Computed values

- methylated amorphous SiO2 (a model of SiOCH), with 2.8 Si-CH3 and 1.4 OH per nm², reaction O-H* + Ru(tmm)(CO)3 → O-Ru(CO)3(tmm·H)* (Ru(tmm)(CO)3 = tricarbonyl(trimethylenemethane)ruthenium) at a full inhibitor layer of butyltrihydroxysilane (bound by Si(nBu)(OH)3 → SiC4H11O3* + H*; 2.8 per nm²), 1.45 nm² cell: rev-vdW-DF2//r2SCAN+rVV10 (remark: not checked against measurements; from a constrained structure, not a true saddle; one patch of a glass that a learned potential made; the slab may have a lower form; the true top may be higher) transition-state energy referenced to the reactants at infinite separation 1.82 eV, activation energy from the adsorbed state 2.36 eV, E<sub>TS</sub>(inhibited) − E<sub>TS</sub>(uninhibited), each at its best site 1.35 eV
- Al<sub>2</sub>O<sub>3</sub> layer on the 4H-SiC(0001) surface, C atom (bonded to 4 Si at 1.88 to 1.90 Å; 1.5 Å into the 4H-SiC from the interface at the Si face (0001) of 4H-SiC) in a stack: HSE06 ΔSCF (remark: atoms' shifts narrowly missed their lab check; one small model of the interface) carbon 1s binding energy minus its average over the interior of the 4H-SiC -0.07 eV
- the gas-phase dissociation Me2NNH2 → CH3NNH2 + CH3, parent molecule: 1,1-dimethylhydrazine: r2SCAN-D4//ωB97X-D3(BJ) (remark: not checked against measurements) BDE at 0 K 2.30 eV
- TiN(111), with a full layer of O in the places of the next N, and H on one O in three, surface Ti atom (bonded to 3 O, and to O of the adsorbate; 0.7 Å above the adsorbate-free surface's top heavy atom) beside reacted N2O (split into N2 (with no bond to the surface) and O (on Ti)), coverage 1.08 per nm²: r2SCAN ΔSCF on r2SCAN+rVV10 geometries (remark: its lab check passed, but had no case like this; an idealized termination; its calibration, in a metal, may not carry over; other products may be lower) Ti 2p3/2 XPS peak position on a Fermi-referenced binding-energy scale calibrated with one measured line 455.56 eV
- RhCl(PF3)2 adsorbed on the Rh(111) surface precovered with 6.4 × 10^14 CH3/cm², 1.57 nm² surface supercell: rev-vdW-DF2 (remark: this method missed its lab check on clean surfaces; it may split as it lands) ΔE<sub>ads</sub> relative to the clean surface (positive = weaker adsorption) 0.51 eV
- wurtzite GaN (P63mc), Cd on Ga's site, charge -1, no free-carrier scattering, 1e20 defects/cm³: PBEsol (partly with r2SCAN force constants) + T-matrix and Boltzmann transport (remark: the same calculation in r2SCAN missed its lab check on dopants that give free carriers; the defect's scattering is probably a little low) average phonon-defect relaxation rate 1/τ at 1 THz, force-constant change only 0.044 ns⁻¹, average phonon-defect relaxation rate 1/τ at 1.5 THz, force-constant change only 0.24 ns⁻¹, average phonon-defect relaxation rate 1/τ at 2 THz, force-constant change only 0.87 ns⁻¹, average phonon-defect relaxation rate 1/τ at 3 THz, force-constant change only 12 ns⁻¹, average phonon-defect relaxation rate 1/τ at 4 THz, force-constant change only 75 ns⁻¹, average phonon-defect relaxation rate 1/τ at 6 THz, force-constant change only 34 ns⁻¹
- polar orthorhombic (Pca21) ZrO2 with Sb on 6.25% of the cation sites and compensating vacancies on 1.56% of the O sites, stress-free, one quasi-random Zr30Sb2O63 cell, uniform polarization reversal with the polar and spacer layers swapping roles: r²SCAN (remark: not checked against measurements) barrier height for polarization switching 48.8 meV per formula unit, ΔE between final and initial polarization states, E<sub>final</sub> − E<sub>initial</sub>, with dopants kept on their original sites 22.5 meV per formula unit, half of the polarisation reversal 2P_s along the c-axis 43.8 μC/cm2
- thermal ALD of Mo on Mo(321) from MoH2Cp2, then O3, then H2, doses: 10 Pa for 2 s then 100 Pa for 10 s then 100 Pa for 10 s, with 5 s purges: a mean-field microkinetic model on r2SCAN+rVV10//rev-vdW-DF2 (worse than guessing on published processes) (remark: this model missed its lab check; every site acts as a step edge in the model; the precursor already loosens a ligand as it lands; the model has no sink for the precursor's carbon, so any that stays limits growth; saturation is unsure, as dense layers rebuild the surface; no growth of Mo, with solid MoO2 favoured; that may be false, as this functional puts deposition too far uphill) net growth per cycle (GPC) of Mo at 100 °C 0.00 atoms/nm²